Simulation summary

Task: estimate the DFT-r2SCAN result for a (0 1 0) slab of Ru3NiAl6 (space group Amm2) (slab thickness = 6.5 Å).
Answer: work function φ 4.68 eV

Task: estimate the WC result for DyCuSb2 (space group P4/nmm).
Answer: density of electronic states g(E) within roughly 0.2 eV on either side of the Fermi level 4.165 states/eV per atom, spin polarization near the Fermi level -93.07 % and largest local magnetic moment (spin contribution) 4.690 μB